r²SCAN gives TiV6Ge (Pm-3) a net magnetic moment of 0.0 μB per atom.
r²SCAN predicts that Sc3TaN4 (10-1) (P2/c) has a surface energy of 1.4 J/m².